reaction Ru(EtCp)2* → Ru(cyclo[C(CHCH3)CHCHCHCH])(EtCp)* + H* on Ru(0001) precovered with 5.0 H per nm², slab cell with a surface area of 1.59 nm² by harmonic transition-state theory on rev-vdW-DF2 (remark: this method missed its lab check on clean surfaces' barriers; the search may have missed a lower arrangement of the layer; any barrier to entering the layer is left out; may be too fast, as any rise to the separated fragments isn't counted) => log10 of the reactive sticking probability at 300 °C, assuming no blocking by the layer 0.0
low-density a-InGaZnO4 (ρ = 5.53 g/cm³), Ga atom (bonded to 4 O at 1.83 to 1.88 Å), pristine, quenched model 4 by r²SCAN with semicore states (remark: such values missed their lab check; a learned potential made the glass) => ⁷¹Ga C_Q 11.3 MHz
HF-treated bixbyite In2O3(111) (bare before treatment, 6.8 HF/nm² adsorbed), 1.78 nm² slab cell by rev-vdW-DF2//r²SCAN+rVV10 (remark: a rebuilt layer, which a real surface needn't reach) => ΔV_vac relative to the unmodified surface, referenced to the bulk-like potential in the slab interior 0.01 eV
transition state of the gas-phase protolysis Si(CH3)3(N(CH3)2) + HI → SiI(CH3)2(N(CH3)2) + CH4, on the singlet surface by ωB97X-D3(BJ) => length of the Si-C bond being cleaved 2.09 Å, breaking-bond Si-C MBO 0.67, length of the H-I bond being cleaved 2.06 Å, breaking-bond H-I MBO 0.50, d(Si–I) of the forming bond 3.54 Å, MBO(Si···I) for the bond being formed 0.11